compound  system  functional  remark  ⁷¹Ga C_Q [MHz]
amorphous phase of In-Ga-Zn-O with 1:2:1 cation stoichiometry  Ga atom (bonded to 4 O; 3.93 Å from the defect) at an O vacancy (charge +2; the missing O was bonded to 3 In; nearest metals In at 2.3 Å, In at 2.5 Å, In at 2.7 Å, Ga at 3.3 Å and Ga at 3.9 Å)  HSE06 on r²SCAN geometries  such values missed their lab check; a learned potential made the glass; the sign means little, as η is near 1  15.4
amorphous InGaZnO4  Ga atom (bonded to 4 O; 3.66 Å from the defect) at an O vacancy (charge 0; the missing O was bonded to 1 Ga and 2 Zn; nearest metals Zn at 1.8 Å, Zn at 2.4 Å, Ga at 3.5 Å, Zn at 3.6 Å and Zn at 3.6 Å)  LAK on r²SCAN geometries  such values missed their lab check; a learned potential made the glass; it may ionize in a larger cell; includes a lasting rearrangement of the glass  -7.4